Calculations on Co₂LaB₂ [I4/mmm] (r2SCAN structure) with LAK yield a ballistic conductance per area (across the (001) plane) of 0.562 ×10¹⁵ S/m², a ballistic conductance per area (across the (100) plane) of 0.456 ×10¹⁵ S/m², a ballistic conductance per area (across the (110) plane) of 0.475 ×10¹⁵ S/m², a ballistic conductance per area (across the (101) plane) of 0.468 ×10¹⁵ S/m² and a ballistic conductance per area (across the (111) plane) of 0.484 ×10¹⁵ S/m².

With r2SCAN ΔSCF on r2SCAN+rVV10 geometries, we obtain for a surface Zn atom (bonded to 3 O, and to C of the adsorbate; 1.7 Å below the adsorbate-free surface's top heavy atom) beside reacted MgCp2 (split into C5H5Mg (on O and Zn) and C5H5 (on In)) on bare amorphous InGaZnO4 (coverage 0.86 per nm²) (remark: its lab check passed, but had no case like this; one small patch, and a learned potential made the glass; other products may be lower) a core-level Zn 2p3/2 binding-energy shift (relative to the substrate's own line) of 0.35 eV, an initial-state part of the Zn 2p3/2 shift (relative to the substrate's own line) of 0.61 eV and a final-state (screening) part of the Zn 2p3/2 shift (relative to the substrate's own line) of -0.26 eV.

Calculations on a Ga atom (with a share of the trapped electrons; neighbours O at 1.84, 1.92 and 1.95 Å; nearest metal Zn at 2.35 Å; 2.82 Å from the defect) at interstitial H (charge -1; as a hydroxyl; nearest metals Zn at 2.3 Å, In at 2.6 Å, Ga at 2.7 Å, In at 2.8 Å and Ga at 2.8 Å) in amorphous oxide with a metal composition of In:Ga:Zn = 1:1:4 with LAK ΔSCF on r2SCAN geometries (remark: not checked against measurements; a learned potential made the glass; it may ionize in a larger cell; metals trap two of the electrons, and in HSE06 such forms are almost never as stable as charge +1; without the cell's charged background, about 0.2 eV higher per unit of positive charge) yield a core-level Ga 2p binding-energy shift (relative to its element's mean in the defect-free film) of -0.61 eV.

Calculations on thermal ALD of CuAl2 on Al-terminated θ-CuAl2(001) from Cu(hfac)2, then Al(CH3)2Cl, then H2 (doses: 10 Pa for 2 s then 100 Pa for 10 s then 100 Pa for 10 s, with 5 s purges, hfac: hexafluoroacetylacetonate) with a mean-field microkinetic model on rev-vdW-DF2 (worse than guessing on published processes) (remark: this model missed its lab check; the precursor already loosens a ligand as it lands; the model has no sink for the precursor's carbon, so any that stays limits growth; saturation is unsure, as dense layers rebuild the surface; self-limited growth, off the film's composition, with solid C favoured) yield a net Al growth per cycle (300 °C) of 0.25 atoms/nm² and a net Cu growth per cycle (300 °C) of 0.27 atoms/nm².

Calculations on the gas-phase reaction MoOCl → MoCl + O with CCSD(T)//PBE0-D3(BJ) (remark: not checked against measurements) yield a reaction enthalpy at 298 K of 612.8 kJ/mol.

Calculations on V_O + H + F near the a-SiO₂/a-InGaZnO₄ interface (model 2) (6.6 Å into the amorphous InGaZnO4 from interface 1) with HSE (remark: one site in one model; a nearby site is lower; a lower state of another sort isn't counted; a lower structure may be missing; not checked against measurements) yield a passivation reaction energy (negative if exothermic) exchanging atoms with H2 molecules and F2 molecules (Fermi level at mid-gap of amorphous InGaZnO4) of -5.72 eV and a passivation reaction energy (negative if exothermic) from HF (Fermi level at mid-gap of amorphous InGaZnO4) of -2.82 eV.

With RPBE//rev-vdW-DF2, we obtain for the (110) surface of Al3Sc [Pm-3m] (outer planes as cut: AlSc/Al2/AlSc/Al2 at depths of 0.0/1.4/2.9/4.3 Å) (remark: not checked against measurements) a surface energy (at mid-range chemical potentials) of 1.42 J/m².

Calculations on the gas-phase reaction GaHI2 → GaHI + I with a collision-limit estimate on ωB97M-V//PBE0-D3(BJ) (remark: not checked against measurements) yield a log10 of an upper bound on the high-pressure rate constant in s⁻¹ (200 °C) of -14.2, a log10 of an upper bound on the high-pressure rate constant in s⁻¹ (300 °C) of -8.8 and a log10 of an upper bound on the high-pressure rate constant in s⁻¹ (400 °C) of -5.0.

Calculations on the gas-phase reaction In(NEtMe) → In + NEtMe with ωB97M(2)//PBE0-D3(BJ) (remark: not checked against measurements; spin-orbit coupling is treated only roughly) yield a bond dissociation enthalpy at 298 K of 248.4 kJ/mol.

With HSE06 (partly with r2SCAN force constants) + T-matrix, we obtain for Sn on Ge's site in diamond-cubic Ge [Fd-3m] (neutral) (remark: not checked against measurements) a resonant phonon-scattering frequency of 1.9 THz.

With vdW-DF2, we obtain for COS adsorbate on a clean RuAl(110) substrate (coverage 1.00 per nm², reacted: split into CO (on Ru) and S (on Al and Ru), 1 S-C bond opened) (remark: the same calculation in r2SCAN+rVV10 missed its lab check; other products may be lower) a reactive adsorption energy from the gas (negative if exothermic) of -3.13 eV.

Calculations on a C atom (in CF2; bonded to 2 F, and to Ni of the surface) of reacted CF3 (split into CF2 (on Ni) and F (on Al)) on clean NiAl(110) slab (coverage 1.08 per nm²) with r2SCAN ΔSCF on r2SCAN+rVV10 geometries (remark: its lab check passed, but had no case like this; other products may be lower) yield a core-level C 1s binding energy (from the Fermi level, calibrated to one measured line) of 287.25 eV.

Calculations on the gas-phase reaction InH3(OH2) → InH3 + H2O with ωB97M-V//PBE0-D3(BJ) (remark: this method missed its lab check) yield a bond dissociation enthalpy at 298 K of 44.2 kJ/mol, a Gibbs energy of reaction at 298 K and 1 bar of 13 kJ/mol, a Gibbs energy of reaction at 500 K and 1 bar of -8 kJ/mol and a Gibbs energy of reaction at 700 K and 1 bar of -28 kJ/mol.

With ωB97M-V/SMD//B3LYP-D4, we obtain for the first intermediate in the aqueous cleavage of the In-O bond of In(OH)2(H2O)-OGa(OH)2(H2O) (a cluster model of an oxide of In, Ga, Zn or Sn, such as IGZO or ITO) by oxalic acid (3 further explicit waters, etchant at 1 mol/L, a path on which the metal first binds the new group; at this point: with the bond whole and a new group other than water on the metal) a In-O Wiberg bond order (bond to the leaving group) of 0.39, an intrinsic atomic orbital charge on the central In of 1.65 e and an intrinsic atomic orbital charge on the leaving O of -0.84 e.

With r2SCAN+rVV10, we obtain for the reaction Cl(g) → Cl(surface) on initially bare NiSi(010) surface (Pnma, shortest axis b) at an adsorbed Cl coverage of 10.6 nm⁻² (1.13 nm² cell) (remark: not checked against measurements; a rebuilt layer, which a real surface needn't reach; the starting surface has a lower form) a mean reaction energy (from zero up to this coverage) of -3.38 eV.

Calculations on intralayer interstitial Fe in free-standing monolayer MoTe₂ (2H phase) with r2SCAN+rVV10+SOC (remark: such values missed their lab check) yield a transition level above valence band (0/-1) of 1.11 eV, a transition level below conduction band (0/-1) of -0.08 eV, a transition level relative to the vacuum level (0/-1) of -3.83 eV, a transition level above valence band (-1/-2) of 1.84 eV, a transition level below conduction band (-1/-2) of -0.80 eV and a transition level relative to the vacuum level (-1/-2) of -3.11 eV.

Calculations on N on O's site in amorphous Ga-Zn oxide (Ga:Zn = 5:1) (at an O site originally bonded to Ga at 1.79 Å, Ga at 1.88 Å, Ga at 1.91 Å) with DD-PBE0 (remark: a learned potential made the glass; not checked against measurements, and a related check on crystals missed; one site in one model) yield a transition level below conduction band (+1/-1) of 2.45 eV and a transition level above valence band (+1/-1) of 2.18 eV.

With PBE0-D3(BJ)//ωB97X-D3(BJ), we obtain for the vapor-phase addition reaction between Nb((CH₃)₃CN)(N(CH₃)₂)3 and NH₃ that yields Nb((CH₃)₃CNH)(N(CH₃)₂)3(NH₂) (remark: not checked against measurements) an activation enthalpy at 298 K (from separated reactants, singlet path) of 67.0 kJ/mol.

With rev-vdW-DF2, we obtain for CH₃NHCH₂ on the (0001) surface of ruthenium (remark: this method missed its lab check) a formation energy (against CH4(g), NH3(g) and H2(g)) of 0.76 eV.

With ωB97X-D3(BJ), we obtain for gaseous RhCp(SMe2) (name: (cyclopentadienyl)(dimethyl sulfide)rhodium) (remark: a ground state's spin is unsure) a Hirshfeld charge on the Rh atom of 0.10 e, a Hirshfeld charge on the cyclopentadienyl ligand of -0.26 e, a Hirshfeld charge on the dimethyl sulfide ligand of 0.16 e, a Hirshfeld spin population on the Rh atom of 1.53, a Hirshfeld spin population on the cyclopentadienyl ligand of 0.36 and a Hirshfeld spin population on the dimethyl sulfide ligand of 0.11.

With HSE06 (partly with r2SCAN force constants) + T-matrix and Boltzmann transport, we obtain for W_Al in zinc blende aluminum arsenide [F-43m] (charge +1, 2 unpaired electrons, no free-carrier scattering) (remark: the same calculation in r2SCAN missed its lab check on dopants that give free carriers; the defect's scattering is probably a little low; leaves out scattering by the defect's spin or reorientation) a threshold defect concentration (lowering the lattice thermal conductivity at 300 K by 10%) of 1.8e+18 cm⁻³ and a threshold defect concentration (lowering the lattice thermal conductivity at 300 K by 50%) of 3e+19 cm⁻³.

Calculations on the reaction SiCl3CH3* → SiCl2CH3* + Cl* on Si-terminated C54-TiSi2(111) with optB88-vdW//rev-vdW-DF2 (remark: the same calculation in rev-vdW-DF2 missed its lab check) yield an activation barrier from the adsorbed reactant of 0.78 eV and an energy of the transition state relative to the gas-phase reactant of 0.27 eV.

With LAK with a full core hole on r2SCAN geometries, we obtain for an O atom (neighbours Ga at 1.87 Å (which has 4 O), In at 2.09 Å (5 O), In at 2.10 Å (4 O); 2.35 Å from the defect) at an O vacancy (charge 0; the missing O was bonded to 3 In; nearest metals In at 1.7 Å, In at 2.1 Å, In at 2.1 Å, In at 3.1 Å and In at 3.6 Å) in amorphous In-Ga-Zn oxide (In:Ga:Zn = 10:1:1) (remark: such values missed their lab check; a learned potential made the glass) a shift of the onset of the O K-edge absorption (relative to the same atom without the defect) of -0.42 eV and a shift of the centroid of the O K-edge absorption (relative to the same atom without the defect) of 0.02 eV.

With r2SCAN+rVV10//rev-vdW-DF2, we obtain for the reaction C6H6* → cyclo[CCHCHCHCHCH]* + H* on N/Ti-terminated TiN(100) (remark: the same calculation in rev-vdW-DF2 missed its lab check) an activation barrier from the adsorbed reactant of 1.57 eV and an energy of the transition state relative to the gas-phase reactant of 0.79 eV.

Calculations on CHF₂⁻ formation through loss of neutral CH₂F in DEA to gaseous CH₂FCHF₂ (parent molecule: 1,1,2-trifluoroethane) with ωB97M-V//ωB97X-D3(BJ) (remark: not checked against measurements) yield a thermochemical threshold energy at 0 K of 3.25 eV.

Calculations on the ionizing collision of an electron with a free ClO₂ molecule producing ClO + O⁺ + 2e with PBE0-D3(BJ)//ωB97X-D3(BJ) (remark: not checked against measurements) yield a thermochemical threshold energy at 0 K of 16.40 eV.

With B2GP-PLYP-D3(BJ)//ωB97X-D3(BJ), we obtain for the gas-phase dissociative ionization e⁻ + ZrCl4(SMe2) → ZrCl4 + Me2S⁺ + 2 e⁻ (remark: not checked against measurements) a thermochemical threshold energy at 0 K of 9.40 eV.

With rev-vdW-DF2, we obtain for Cu_Nb in NbSi₂(10-12) (Si-terminated, site depth 1.2 Å) (remark: this method missed its lab check on pure metals) a substitution energy (Cu taken from solid Cu, Nb returned to solid Nb) of 1.71 eV and a segregation energy (from the like site 4.1 Å deep, negative if this site is favored) of -1.61 eV.

Calculations on an ordered monolayer of the thiol C2H6S (R-SH → RS* + H*, R = ethyl, H* on a surface anion) on clean monoclinic WO₃(001) with optB88-vdW on rev-vdW-DF2 geometries (remark: not checked against measurements; a small difference, which magnifies errors; at one density or more, protons moved, so the layer isn't quite the equation's product) yield a reaction energy per added molecule (on going from 1.84 to 3.69 per nm², negative if favourable) of -1.3 eV.

With HSE, we obtain for the v_O-v_Al complex in alpha-alumina (in its lowest form at each charge) (remark: not checked against measurements) a change in formation energy at a hydrostatic volume change of -1.5% (charge -1, Fermi level at the valence band top) of 99 meV, a change in formation energy at a hydrostatic volume change of +1.5% (charge -1, Fermi level at the valence band top) of -116 meV, a change in formation energy at -2% biaxial strain in the (001) plane (charge -1, Fermi level at the valence band top) of 38 meV, a change in formation energy at +2% biaxial strain in the (001) plane (charge -1, Fermi level at the valence band top) of -429 meV, a change in formation energy at -1% strain under uniaxial stress along [100] in the most favourable orientation (charge -1, Fermi level at the valence band top) of -38 meV and a change in formation energy at +1% strain under uniaxial stress along [100] in the most favourable orientation (charge -1, Fermi level at the valence band top) of -109 meV.

With PBE0-D3(BJ)/SMD//B3LYP-D4 with no outer waters, we obtain for the formation of [Sc(C₂H₆O₇P₂)(H₂O)₅]⁺ from [Sc(H₂O)₇]³⁺ and C₂H₆O₇P₂²⁻ in aqueous solution with release of 2 H₂O (ligand, in any protonation state: 1-hydroxyethane-1,1-diphosphonate) (remark: the same calculation in ωB97M-V/SMD missed its lab check; the method's mean absolute error on like measurements is 8.8 log units) a log10 of the binding constant at 25 °C of 23.3.

Calculations on the v_O-v_Hf complex in monoclinic hafnium oxide [P2₁/c] (in its lowest form at each charge) with DD-r2SCAN (remark: not checked against measurements) yield a lowest principal value of the elastic dipole (positive if it expands the crystal) (charge -2, Fermi level at the valence band top) of 1.6 eV, a middle principal value of the elastic dipole (positive if it expands the crystal) (charge -2, Fermi level at the valence band top) of 3.8 eV and a highest principal value of the elastic dipole (positive if it expands the crystal) (charge -2, Fermi level at the valence band top) of 11.8 eV.